Calculated properties

| crystal | case | theory | remark | valence band maximum below the vacuum level [eV] |
|---|---|---|---|---|
| Ga2TeSe | 2D slab, +4.5% uniaxial strain along a shortest lattice vector, other dimensions held | PBEsol | doubtful | 5.74 |